First-principles data

Rb3SbF6 (R3), Sn substituting for Sb, 1 in 4 | DFT (r2SCAN) | total magnetic moment per cell 1 μ_B | largest single-site spin moment (m_max) 0.214 μ_B
ordered In0.5Al1.5BP3 (P3m1, No. 156), Si dopant on an Al site (Si_Al) (site 1 of 3), 1 out of 9 | DFT (r2SCAN) (remark: doubtful) | total magnetic moment per cell 0.250 μ_B | largest single-site spin moment (m_max) 0.016 μ_B
Cs3ReO4 (I-42m, No. 121), Ba dopant on a Cs site (Ba_Cs) (site 1 of 2), 1 out of 12 | TASK | total magnetic moment per cell 0.994 μ_B | largest single-site spin moment (m_max) 0.443 μ_B
Ca2Ta2O7 (Fd-3m), Ag substituting for Ca, 1 in 8 | DFT-PBEsol | total magnetic moment per cell 1 μ_B | largest single-site spin moment (m_max) 0.377 μ_B
Sn3GeSi2N8 (R3m), neutral Si-on-N antisite (next to 1 Ge), 28-atom cell | PBE0 (remark: doubtful) | total magnetic moment per cell 1 μ_B | largest single-site spin moment (m_max) 0.166 μ_B
UB2C (Pmma), neutral B-on-C antisite, 32-atom cell | DFT-PBEsol (remark: doubtful) | total magnetic moment per cell 3.818 μ_B | largest single-site spin moment (m_max) 0.383 μ_B
U3Sb4 (I-43d, No. 220), Zr dopant on a U site (Zr_U), 1 out of 12 | r²SCAN+SOC (remark: doubtful: the moment doesn't fit the electron count, so bands are partly filled on this k-mesh) | total magnetic moment per cell 22.98 μ_B | largest single-site spin moment (m_max) 2.135 μ_B | maximum absolute local orbital moment 1.432 μ_B
ordered Hf0.5Zr0.25Ti0.25S2 (P3m1, No. 156), neutral missing S atom (v_S) (site 8 of 8), periodic cell with 36 atoms | r²SCAN+D3(BJ) (remark: doubtful: the moment doesn't fit the electron count, so bands are partly filled on this k-mesh) | total magnetic moment per cell 1.583 μ_B | largest single-site spin moment (m_max) 0.188 μ_B
Sr5Cu2O8 (I4/mmm, No. 139), neutral B interstitial (B_i), periodic cell with 45 atoms | DFT-PBEsol (remark: doubtful: the moment doesn't fit the electron count, so bands are partly filled on this k-mesh) | total magnetic moment per cell 0.556 μ_B | largest single-site spin moment (m_max) 0.098 μ_B
MnHg7S8 (P-4m2, No. 115), well-separated dopants | DFT (r2SCAN) | total magnetic moment per cell 9.93 μ_B | largest single-site spin moment (m_max) 4.330 μ_B | E(pair) − E(isolated defects) 0.003 eV
Mn2PtGe (P4/mmm, No. 123), Zn dopant on a Ge site (Zn_Ge), 1 out of 8 | r²SCAN+rVV10 (remark: doubtful) | total magnetic moment per cell 62.25 μ_B
Ba2LaRuO6 (P-1, No. 2), Co dopant on a Ru site (Co_Ru), 1 out of 4 | r²SCAN+rVV10 (remark: not the ground state) | total magnetic moment per cell 11 μ_B | largest single-site spin moment (m_max) 1.805 μ_B
Zn2CrAl3O8 (R-3m, No. 166), neutral missing Al atom (v_Al), periodic cell with 28 atoms | PBEsol+SOC | total magnetic moment per cell 2.999 μ_B | largest single-site spin moment (m_max) 1.645 μ_B | maximum absolute local orbital moment 0.039 μ_B
delafossite AgInO2 (R-3m, No. 166), Pd dopant on an In site (Pd_In), 1 out of 7 | DFT (LDA) | total magnetic moment per cell 0.926 μ_B | largest single-site spin moment (m_max) 0.433 μ_B
ordered In0.625Ga0.375As (Pm, No. 6), neutral missing As atom (v_As) (site 5 of 8), periodic cell with 32 atoms | DFT-PBEsol (remark: doubtful) | total magnetic moment per cell 0.399 μ_B | largest single-site spin moment (m_max) 0.035 μ_B
Hf2VSnS8 (P2/m), neutral Hf vacancy, 36-atom cell | r²SCAN+D3(BJ) | total magnetic moment per cell 0.997 μ_B | largest single-site spin moment (m_max) 0.294 μ_B
YScAs2O8 (I-4m2, No. 119), neutral missing As atom (v_As) (site 2 of 2), periodic cell with 36 atoms | r²SCAN+rVV10 | total magnetic moment per cell 1 μ_B | largest single-site spin moment (m_max) 0.230 μ_B
NiTa2O6 (P42/mnm), Mn substituting for Ta, 1 in 8 | DFT (r2SCAN) (remark: doubtful: the moment doesn't fit the electron count, so bands are partly filled on this k-mesh) | total magnetic moment per cell 10.8 μ_B | largest single-site spin moment (m_max) 2.675 μ_B
B4 MgSe, Sb dopant on a Mg site (Sb_Mg), 1 out of 24 | AM05 | total magnetic moment per cell 1 μ_B | largest single-site spin moment (m_max) 0.570 μ_B
Ti3SiO8 (Cm, No. 8), neutral missing Ti atom (v_Ti) (4-fold site), periodic cell with 36 atoms | DFT (r2SCAN) | total magnetic moment per cell 4 μ_B | largest single-site spin moment (m_max) 1.253 μ_B
CsK2RhO2 (I4/mmm, No. 139), neutral missing K atom (v_K), periodic cell with 30 atoms | DFT-PBEsol | total magnetic moment per cell 9 μ_B | largest single-site spin moment (m_max) 0.978 μ_B
Cs2AgBiBr6 (I4/mmm, No. 139), Te dopant on a Br site (Te_Br), 1 out of 18 | DFT (r2SCAN) | total magnetic moment per cell 1 μ_B | largest single-site spin moment (m_max) 0.448 μ_B
ordered W0.4Mo0.6S0.4Se1.6, vanadium dopant on a Mo site (site 3 of 3) in a sheet, 1 out of 6 | hybrid DFT (HSE06) (remark: doubtful) | total magnetic moment per cell 1 μ_B
ordered Sc0.25Al0.75N (P3m1, No. 156), Hg dopant on an Al site (Hg_Al) (site 4 of 6), 1 out of 18 | revTPSS | total magnetic moment per cell 0.964 μ_B | largest single-site spin moment (m_max) 0.186 μ_B
Co2B (I4/mcm, No. 140), Sb dopant on a Co site (Sb_Co), 1 out of 16 | DFT (r2SCAN) (remark: doubtful: two programs disagree under PBEsol) | total magnetic moment per cell 16.99 μ_B
Co3C2Se2O10 (C2/m), Ir substituting for Co (site 1 of 2), 1 in 6 | DFT-PBEsol | total magnetic moment per cell 14 μ_B | largest single-site spin moment (m_max) 2.434 μ_B
MnFeSi (P3m1, No. 156), neutral missing Si atom (v_Si) (next to 5 Fe and 3 Mn), periodic cell with 36 atoms | DFT-PBEsol (remark: not the ground state; doubtful: the moment doesn't fit the electron count, so bands are partly filled on this k-mesh) | total magnetic moment per cell 9.338 μ_B | largest single-site spin moment (m_max) 2.150 μ_B
ordered GaSe0.25S0.75 (C2/m, No. 12), Pb dopant on a Ga site (Pb_Ga) (site 4 of 4), 1 out of 24 | r²SCAN+rVV10 | total magnetic moment per cell 1 μ_B | largest single-site spin moment (m_max) 0.147 μ_B
L12 NbRu3 (Pm-3m), Mn substituting for Nb, 1 in 8 | DFT (LDA) (remark: doubtful) | total magnetic moment per cell 0.201 μ_B
Cu2MnGaSe4 (I-42m, No. 121), Zn dopant on a Ga site (Zn_Ga), 1 out of 4 | HSE03 | total magnetic moment per cell 15 μ_B | largest single-site spin moment (m_max) 4.265 μ_B
SrHfO3 (Pnma, No. 62), In dopant on a Hf site (In_Hf), 1 out of 8 | DFT (LDA) (remark: doubtful: the moment doesn't fit the electron count, so bands are partly filled on this k-mesh) | total magnetic moment per cell 0.894 μ_B | largest single-site spin moment (m_max) 0.091 μ_B
ordered Ta1.5Nb0.5O5 (Cm, No. 8), N dopant on an O site (N_O) (site 8 of 8), 5% N doping | optB86b-vdW | total magnetic moment per cell 1 μ_B | largest single-site spin moment (m_max) 0.472 μ_B